First-principles data

Compound  Symmetry  System  Method  Remark  Result
wurtzite AlN  P63mc  Zr on Al's site next to Zr on Al's site, charge -1, spin 1/2, about Cs symmetry, nucleus: Zr with 5 N at 2.10 to 2.79 Å, part of the defect, 2.79 Å from the atom with the most spin  DD-PBE0 on HSE06 geometries  not checked against measurements  ⁹¹Zr quadrupole coupling constant C$_Q$ -27.7 MHz
hydroxylated monoclinic ZrO$_2$($\bar{1}$11) surface (4.5 bridging OH/nm²)  -  O atom (bonded to C) of intact adsorbed CO, coverage 0.75 per nm²  r²SCAN on r²SCAN+rVV10 geometries  -  ground-state q$_{Bader}$(O) -1.13 e